* Ba2F5O8Si2Y3 (space group Pba2), holes: r2SCAN+SOC (remark: The holes are so heavy that they may hop rather than move in bands, which the calculation assumes) thermoelectric power (TEP) at 900 K with doping of 1e+18 per cubic centimetre 793 uV/K, thermoelectric power (TEP) at 900 K with doping of 1e+19 per cubic centimetre 595 uV/K, thermoelectric power (TEP) at 900 K with doping of 1e+20 per cubic centimetre 396 uV/K, thermoelectric power (TEP) at 900 K with doping of 1e+21 per cubic centimetre 195 uV/K